compound, system, functional, remark, "r_max(Rh–C), adsorbate-internal bonds [Å]"
Rh(acac)(CO)2 adsorbed on Rh(111) precovered with 23.5 B per nm², "1.57 nm² cell, acac: acetylacetonate", rev-vdW-DF2, the surface itself rearranges; the layer has a lower arrangement that the search missed; the search may have missed a lower arrangement of the layer, 1.91